DFT (r2SCAN) predicts that Au2GeP2 (C2/m, #12) has a D_calc of 9.05 g/cm^3, a decomposition energy (negative if stable) of 71 meV atom⁻¹, a cohesive energy per atom of 3.60 eV per atom and a total DOS at the Fermi energy of 0.31 per eV per atom.
Meep, on r²SCAN with the gap of HSE06 gives AlGeO3 (P-31m, #162) a polarization extinction ratio (PER) of the wire grid at 365 nm of 0.0 dB and a WGP transmittance at 365 nm of 96 %.
isotropic Eliashberg theory in r²SCAN predicts that Zr5HfN6 (C2/m, #12) has an isotropic Eliashberg Tc (r2SCAN) of 12.5 K.
DFT (r2SCAN) gives Ta2CoZn2O8 (C2/c, #15) (remark: the magnetic order is undecided) a site magnetic moment (max.) of 2.58 μ_B, a saturation magnetic polarisation Js of 0.24 T and an energy gain of the FM state over the most stable alternative spin configuration of 0.0 meV per magnetic atom.
vdW-DF-cx predicts that calcium subnitride (Ca2N) (R-3m, #166) has a total magnetic moment per atom of 0.0 μB/atom.
r²SCAN+U gives Li5MnF8 (Cmmm) (remark: without LO-TO splitting) a highest-frequency Γ mode without LO–TO splitting of 615 cm-1.
r²SCAN, from the Fermi surface predicts that Sc2Si (Pnma) has an average Drude plasma frequency of 1.78 eV.
DFT (r2SCAN) gives Pd3Se8 (R-3, #148) a D_calc of 6.67 g/cm^3, a decomposition energy (negative if stable) of 32 meV atom⁻¹, a cohesive energy per atom of 3.19 eV per atom and a total DOS at the Fermi energy of 0.58 per eV per atom.
the Boltzmann equation for a metal (r²SCAN, scaled by Ziman's formula, with PBEsol's spin-orbit correction) gives HfScN2 (I4_1/amd, #141) (spin-orbit: if heavy) a resistivity due to phonon scattering at 77 K, calculated with Ziman's formula of 0.79 μΩ-cm.
HSE06 with spin-orbit coupling predicts that silicon monoselenide (SiSe) (Cmc2_1, #36) has a HSE06+SOC band gap of 1.26 eV.
r²SCAN+rVV10 predicts that In2BiTe3(01-11) (P-3m1, #164) has a surface energy γ of 0.4 J m-2.
hybrid DFT (HSE06) gives P2O5 (Fdd2) a calculated band gap of 7.6 eV. Experiment gives P2O5 (amorphous) an optical gap of 8.6 eV (UV absorption edge).